Simulation summary

GGA-PBE run on Sn2F3I [Cmcm], (110) surface, 12.2 Å film (remark: doubtful: it includes the strain energy of another functional's geometry) finished: E_surf = 0.1 J m-2